| crystal | space group | system | method | remark | total (electronic + ionic) dielectric constant | experiment |
|---|---|---|---|---|---|---|
| Cd2GeSiN4 | I-4, #82 | on the lattice of Zn2GeSiN4 | GAM | - | 9 | - |
| B1 AlN | - | -1.2% biaxial strain in the (001) plane | r2SCAN+D3(BJ)-ATM | - | 17 | unstrained AlN (2H, P63mc): static permittivity = 8.5 |
| CsBr2 | C2/m, #12 | - | DFT-PBEsol | - | 10 | - |
| Cd3ZnSeTe3 | Pmm2, #25 | - | DFT-PBEsol | doubtful | 12 | - |
| Rb5NaO2Te | P4/mmm | - | DFT-PBEsol | doubtful | 8 | - |
| Ga2SiTe | I-42d, #122 | +1% uniaxial strain along [001] | DFT-r2SCAN | - | 15 | - |
| BeCdSe2 | Cm | - | DFT-r2SCAN | - | 9 | - |
| BaSb2B2O7 | R32 | - | DFT-PBEsol | doubtful | 17 | - |
| Ba4N2HI | R-3m | +2.25% uniaxial strain along [0001], other dimensions held | DFT-r2SCAN | - | 61 | - |
| BiScCd2O6 | R3, #146 | - | DFT-PBEsol | doubtful | 20 | - |
| 3R β-CuCNS | R3m, #160 | +2% uniaxial strain along [11-20] | r2SCAN+D4 | - | 5 | - |
| GeZrSnO6 | Cm | - | DFT-PBEsol | - | 17 | - |
| Zn2CdMgS4 | I-4, #82 | - | r2SCAN+D3(BJ) | - | 8 | - |
| Mg5STe4 | I-4m2, #119 | - | r2SCAN+D3(BJ) | - | 7 | - |
| PbSrF6 | R-3, #148 | +4.5% shear strain between [1-100] and [11-20] | DFT-r2SCAN | doubtful: the cells may differ in a second way, such as a distortion that only some of them made, so their differences needn't come from the stated change | 5 | - |
| SrHOI | P63mc, #186 | at 1.5 GPa | DFT-PBEsol | - | 7 | - |